First-principles data

PBEsol on HSE06 geometries predicts that a N substitutional on O (N(O)) in theta-aluminum oxide (charge +2, spin 1/2, on the O site with 3 Al at a mean 1.83 Å, about C1 symmetry, nucleus: Al with 4 O at 1.72 to 1.85 Å, 2.7 Å from the atom with the most spin) has a quadrupole coupling eQVzz/h of ²⁷Al of 13.0 MHz and a net spin on the atom (in its Voronoi cell) of 0.002 electrons.